Calculated properties

harmonic transition-state theory on r²SCAN+rVV10//rev-vdW-DF2 run on the reaction Ir(EtCp)(cod)* → Ir(cod)* + (EtCp)* on Ir(111) precovered with 5.6 CO per nm², 1.61 nm² cell, cod: 1,5-cyclooctadiene (remark: the same calculation in rev-vdW-DF2 missed its lab check on clean surfaces' barriers; the barrier may be too high, as the path starts above the reactants' lowest state; any barrier to entering the layer is left out; DFT didn't follow the whole path; may be too fast, as any rise to the separated fragments isn't counted) finished: log10 γ (reaction probability per gas-phase collision with the surface, no blocking by the layer, 300 °C) = -1.4
harmonic transition-state theory on rev-vdW-DF2 run on the reaction CH3CH2OH* → CH3CH2O* + H* on Ru(0001) precovered with 1.9 chd per nm², 1.59 nm² cell, chd: 1,3-cyclohexadiene (remark: this method missed its lab check on clean surfaces' barriers; any barrier to entering the layer is left out) finished: log10 γ (reaction probability per gas-phase collision with the surface, no blocking by the layer, 300 °C) = -1.4
harmonic transition-state theory on RPBE//rev-vdW-DF2 run on the reaction N2H4* → NH2NH* + H* on Rh(211) precovered with 1.7 (EtCp) per nm², 1.78 nm² cell (remark: any barrier to entering the layer is left out) finished: log10 γ (reaction probability per gas-phase collision with the surface, no blocking by the layer, 300 °C) = -4.6
harmonic transition-state theory on rev-vdW-DF2 run on elementary step CH3CH2OH* → CH2CH2OH* + H* on CH2CHCH2-covered Mo(110) with 2.7 preadsorbed CH2CHCH2 per nm², lateral cell area: 1.12 nm² (remark: this method missed its lab check on clean surfaces' barriers; any barrier to entering the layer is left out) finished: log10 γ (reaction probability per gas-phase collision with the surface, no blocking by the layer, 300 °C) = -3.8